Q: What does LAK on r2SCAN geometries give for an In atom (bonded to 5 O and 1 H; to 6 O without the defect; 1.99 Å from the defect) at interstitial H (charge -1; as H on metal; nearest metals In at 1.9 Å, In at 2.0 Å, In at 2.9 Å, In at 3.1 Å and In at 3.3 Å) in amorphous oxide of In and Zn in the atomic ratio 5:1 (remark: such values missed their lab check, which had only other elements; a learned potential made the glass; usually not the lowest form at this charge; includes a lasting rearrangement of the glass)?
A: The ¹¹⁵In NMR quadrupolar coupling parameter C_Q is -160 MHz.

Q: What does r2SCAN+rVV10 give for a freestanding (001)-oriented ZrO$_2$ thin film 6 cation layers thick, cut from the ferroelectric orthorhombic Pca2_1 phase (polar axis c, 1×2 cell, 2 OH⁻ on the positive face and 2 H⁺ on the negative face, doped with 1 Ce for Zr per 53 Å² cell, dopants in the middle layers) (remark: not checked against measurements)?
A: The solution energy per Ce, taking up fluorite CeO$_2$ and giving off monoclinic ZrO$_2$ is 0.410 eV per Ce.

Task: estimate the PBE0-D3(BJ)//ωB97X-D3(BJ) result for the gas-phase dissociative ionization e⁻ + Hf(NH2)(NMe2)3 → Hf(NH2)(NMe2)2 + NMe2⁺ (rearranged) + 2 e⁻ (remark: not checked against measurements).
Answer: 0 K thermochemical threshold energy 9.78 eV

Q: What does r2SCAN+rVV10 with HSE06 band edges give for a substitutional Ba impurity at the As site in arsenic triselenide (As$_2$Se$_3$) in #12 (Wyckoff letter i, multiplicity 4, bonded to 6 Se, mean bond length 2.68 Å) (remark: this method missed its lab check)?
A: The (-1/+1) charge transition level above the VBM is 0.21 eV and the (-1/+1) charge transition level below the CBM is 0.85 eV.

Q: What does harmonic transition-state theory on RPBE//rev-vdW-DF2 give for NH$_3$* → NH$_2$* + H*, Ru(10$\bar{1}$5), 2.4 Me-amd nm⁻² precoverage (1.69 nm² cell, Me-amd: N,N'-dimethylacetamidinate)?
A: The log10 of the forward rate constant in s⁻¹ at 200 °C is 1.4, the log10 of the forward rate constant in s⁻¹ at 300 °C is 3.5, the log10 of the forward rate constant in s⁻¹ at 400 °C is 4.9 and the log₁₀(k_−1/s⁻¹), reverse step, per site with θ = 1 for each reacting adsorbate, T = 300 °C is 1.2.

Task: estimate the r2SCAN on HSE06 geometries result for a substitutional Ti impurity at the Al site in aluminum nitride (AlN) (charge -1, spin 1, about C3v symmetry, nucleus: N with 4 Al at 1.89 Å, 4.26 Å from the atom with the most spin, mean of 6 alike).
Answer: e²Qq/h (¹⁴N) -0.18 MHz and net unpaired spin inside the atomic Voronoi polyhedron 0.002 electrons

Q: What does HSE06 on r2SCAN geometries give for a Ga atom (neighbours O at 1.79, 1.89 and 1.90 Å; H at 1.53 Å; nearest metal Ga at 3.06 Å; 1.53 Å from the defect) at interstitial H (charge -1; as H on metal; nearest metals Ga at 1.5 Å, Ga at 1.9 Å, Ga at 2.8 Å, In at 3.0 Å and Ga at 3.1 Å) in amorphous oxide of In and Ga in the atomic ratio 1:2 (remark: such values missed their lab check; a learned potential made the glass; usually not the lowest form at this charge)?
A: The nuclear quadrupole coupling constant C_Q of ⁷¹Ga is -32.5 MHz and the electric-field-gradient (EFG) asymmetry η is 0.35.

Q: What does binary-encounter-Bethe (BEB) theory on G0W0 levels//ωB97X-D3(BJ) give for gaseous HfF4(NMe3) (name: tetrafluoro(trimethylamine)hafnium) (remark: not checked against measurements)?
A: The total ionization cross section at an incident electron energy of 100 eV is 18.7 Å², the total ionization cross section at an incident electron energy of 200 eV is 16.2 Å², the total ionization cross section at an incident electron energy of 500 eV is 10.2 Å² and the total ionization cross section at an incident electron energy of 1000 eV is 6.34 Å².

Q: What does LAK on r2SCAN geometries give for Tl-substituted 3C-SiC (F-43m) at a doping level of 1.5×10²¹ atoms/cm³ (3.12% of C lattice positions) (periodic dopants in the neutral charge state, lattice vectors of the r2SCAN-relaxed undoped host, spin-orbit effects omitted) (remark: not checked against measurements; the conduction band edge is ill-defined)?
A: The doping-induced energy shift of the lowest sublevel of the split minority-spin conduction band minimum is -0.505 eV, the spectral weight of the lowest component of the split conduction band minimum in the minority-spin channel is 30 %, the doping-induced energy shift of the second-lowest CBM sublevel, minority spin is 0.211 eV and the spectral weight of the second-lowest-energy component of the split conduction band minimum in the minority-spin channel is 63 %.

Q: What does r2SCAN+rVV10 give for Os-doped 2H-WS$_2$ (P63/mmc) with 4.17% of W sites substituted (7.7×10²⁰ cm⁻³) (bulk layered crystal, periodic array of neutral dopants, at the undoped r2SCAN+rVV10 lattice, second-lowest competing form, site symmetry m) (remark: not checked against measurements)?
A: The relative energy with respect to the preferred configuration with site symmetry mm2 is 0.50 eV, the mean Os nearest-neighbour bond length is 2.468 Å, the shortest bond length around Os is 2.318 Å, the longest bond length around Os is 3.072 Å and the displacement Δr of Os relative to the host lattice site is 0.28 Å.

Task: estimate the DFT-r2SCAN result for a Ga atom (bonded to 5 O; to 4 O without the defect; 2.64 Å from the defect) at interstitial H (charge -1; as a hydroxyl; nearest metals Ga at 2.4 Å, In at 2.6 Å, Ga at 2.6 Å, Ga at 2.9 Å and In at 3.2 Å) in amorphous In-Ga oxide (In:Ga = 1:5) (remark: such values missed their lab check; a learned potential made the glass; metals trap two of the electrons, and in HSE06 such forms are almost never as stable as charge +1; includes a lasting rearrangement of the glass).
Answer: nuclear quadrupole coupling constant C_Q of ⁷¹Ga 13.1 MHz and electric-field-gradient (EFG) asymmetry η 0.70

Q: What does HSE06 on r2SCAN geometries give for an In atom (bonded to 5 O at 2.02 to 2.17 Å) in amorphous InGaZnO_x (In/Ga/Zn molar ratio 10/1/1) (quenched structure 5, no defects) (remark: such values missed their lab check, which had only other elements; a learned potential made the glass)?
A: The ¹¹⁵In NMR quadrupolar coupling parameter C_Q is -265 MHz.